Simulation summary

1. melt-quenched amorphous Ta–Al–O (23.3 at.% Ta, 7.4 at.% Al and 69.3 at.% O): r2SCAN (remark: a learned potential made the glass) total dielectric constant (electronic + ionic) 15.5
2. amorphous Zr71Nb19Ta10 oxide: r2SCAN (remark: a learned potential made the glass) total dielectric constant (electronic + ionic) 23.5